Q: What does ωB97X-D3(BJ) give for the gas-phase oxidative addition Pt(CH3)2(CO)2 + CH4 → PtH(CH3)3(CO)2?
A: The q(Pt) (Hirshfeld, reactant 1) is 0.27 e, the R_C–H (reacting bond in reactant 2) is 1.10 angstrom, the C–H Mayer bond order in the second reactant (reacting bond) is 1.00 and the Hirshfeld charge on C in the second reactant is -0.17 e.